Calculated properties

Task: estimate the PBEsol ΔSCF on r²SCAN geometries result for a complex of Al on the Si site and C on the O site (AlSi–CO) in α-quartz silica (space group P3₂21) (charge +1, atom: Al with 3 O at 1.67 to 1.93 Å and 1 C at 2.00 Å, part of the defect) (remark: such values missed their lab check, which had only other elements).
Answer: core-level Al 2p binding-energy shift (relative to Al on Si's site at charge -1) 2.61 eV

Q: What does r²SCAN+rVV10//rev-vdW-DF2 give for N–Si bond cleavage in adsorbed SiN on Ru(101̄5), leaving N* and Si* (remark: not checked against measurements)?
A: The reaction energy (each species adsorbed separately) is -0.74 eV.